First-principles data

With r2SCAN+rVV10, we obtain for Y2RuSi (Amm2, orthorhombic) an electronic DOS in a window of about ±0.2 eV centered on the Fermi energy of 0.533 states/eV per atom and an average electron speed at the Fermi level of 3.492 10⁵ m/s. Calculations on Mo3Cu (Pm-3n, cubic) with PBEsol yield an electronic DOS in a window of about ±0.2 eV centered on the Fermi energy of 0.770 states/eV per atom, a shear modulus (VRH average) of 108.2 GPa, a modulus of elasticity (Hill average) of 284.6 GPa, a C11 of 480.2 GPa, a C12 of 145.9 GPa and a C44 of 80.23 GPa. With rMS-RPBEl, we obtain for Y2Mn2CSi2 (C2/m, monoclinic) (at p = 1.5 GPa) an electronic DOS in a window of about ±0.2 eV centered on the Fermi energy of 0.545 states/eV per atom, a spin polarization near EF of -11.22 % and a maximum site-projected spin moment of 1.617 μB. With MS2, we obtain for LaYHgZn (F-43m) an electronic DOS in a window of about ±0.2 eV centered on the Fermi energy of 1.252 states/eV per atom and an average electron speed at the Fermi level of 2.394 10⁵ m/s. With r2SCAN+SOC, we obtain for AuCu5Al2 (I4/mmm) an electronic DOS in a window of about ±0.2 eV centered on the Fermi energy of 0.298 states/eV per atom. Calculations on NbRu5Al4 (P4/mmm) with vdW-DF3-opt2 yield an electronic DOS in a window of about ±0.2 eV centered on the Fermi energy of 0.626 states/eV per atom. Calculations on Ti5CN4 (P-6m2, hexagonal) with HSE06 yield an electronic DOS in a window of about ±0.2 eV centered on the Fermi energy of 0.238 states/eV per atom, a spin polarization near EF of 47.64 % and a maximum site-projected spin moment of 0.664 μB. Calculations on ZrV3C4 (Pmmm, orthorhombic) with r2SCAN yield an electronic DOS in a window of about ±0.2 eV centered on the Fermi energy of 0.491 states/eV per atom. With WC, we obtain for Mg3AgZn2 (P4/mmm, tetragonal) an electronic DOS in a window of about ±0.2 eV centered on the Fermi energy of 0.292 states/eV per atom, a direction-averaged ωp of 7.704 eV, a ħω_p,ab of 7.915 eV, an ωp ∥ c of 7.262 eV, a (ρλ)_avg over directions of 10.23 10⁻¹⁶ Ω m² and a (ρλ)_ab of 9.793 10⁻¹⁶ Ω m². With HSE06, we obtain for Al3N2Sb (P3m1, trigonal) (lattice fixed to that of Al3N2As) an electronic DOS in a window of about ±0.2 eV centered on the Fermi energy of 0.267 states/eV per atom. With TPSS, we obtain for SnCu (Cmcm, orthorhombic) an electronic DOS in a window of about ±0.2 eV centered on the Fermi energy of 0.368 states/eV per atom, an average electron speed at the Fermi level of 10.23 10⁵ m/s and a ΔE relative to P63/mmc of 23.69 meV atom⁻¹. Calculations on AuSnSb2 (Cmmm, orthorhombic) with TM yield an electronic DOS in a window of about ±0.2 eV centered on the Fermi energy of 0.445 states/eV per atom and an average electron speed at the Fermi level of 9.374 10⁵ m/s.